DFT results

When Hf₅Ge₃Si [P6₃/mcm] (pair: Ge Si) is calculated with a learned potential, in random cells that it relaxed and DFT didn't, the ordering energy by a learned potential, in cells that it relaxed and DFT didn't is 12 meV per atom.